First-principles data

| Compound | Space group | Method | Result |
|---|---|---|---|
| zvyagintsevite (Pd3Pb) | - | PBEsol | elastic shear modulus 55 GPa; elastic modulus 147 GPa |
| 2H-AuAlO2 | - | HSE06 | computed band gap 1.78 eV |
| FeGa | P4/mmm | r2SCAN | bulk modulus B 142 GPa |
| strontium orthogermanate (Sr2GeO4) | Pnma | r2SCAN | net magnetization 0.00 μB/atom |